Simulation summary

[r²SCAN+rVV10] zb-Al₀.₆₇Sc₀.₃₃N:Ca,Si with Ca on 2.08% and Si on 2.08% of cation sites, zero stress, one Al₃₀Sc₁₆SiCaN₄₈ special quasirandom structure (SQS): effective coordination number of Si = 4.0, mean bond length of Si = 1.789 Å, effective coordination number of N = 3.8, mean bond length of N = 1.948 Å